First-principles data

| crystal | symmetry | theory | result |
|---|---|---|---|
| AuBiW2O8 | P-1 | HSEsol | lowest zone-center optical phonon frequency (negative if imaginary) -38.76 cm^-1 |
| Rb2PtH4 | I4/mmm | PET-MAD-S 1.6 (machine-learned potential) | E_form -0.45 eV atom⁻¹ |